DFT results

Within r2SCAN+rVV10, the band of the antisymmetric Si-O stretch of OH bonded to Si (mixed with the bend of OH bonded to Si; one mode per cell) at the reacting site before the step O-H* + SiMe3Cl → O-SiMe3* + HCl on OH-terminated amorphous SiO$_{2}$ (4.1 OH nm⁻²) (simulation cell of 1.5 nm²) (remark: such values missed their lab check in r2SCAN+rVV10; one small patch, and a learned potential made the glass) is found to have a harmonic wavenumber of 1026 cm-1 and a harmonic wavenumber with D in place of H of 1006 cm-1.